DFT results

We ran DFT-r2SCAN on dissolved Ge in Nb2N [P-31m] (rich limits set by the pure elements or spontaneous vacancies, ignoring other compounds) (remark: this method missed its lab check) and found that its equilibrium activation energy of diffusion by Nb vacancies, from its most stable site (Nb-rich) is 6.23 eV and its equilibrium activation energy of diffusion by Nb vacancies, from its most stable site (N-rich) is 3.81 eV.

When Cr in solid solution in hexagonal NbSi2 [P6_222, no. 180] (chemical potentials bounded by the elemental phases or spontaneous vacancy formation, competing compounds not considered) is calculated with optB86b-vdW on r2SCAN geometries (remark: the same calculation in r2SCAN missed its lab check; this route is in doubt), the equilibrium activation energy of diffusion by Nb vacancies, from its most stable site (Nb-rich) is 8.21 eV and the equilibrium activation energy of diffusion by Nb vacancies, from its most stable site (Si-rich) is 6.54 eV.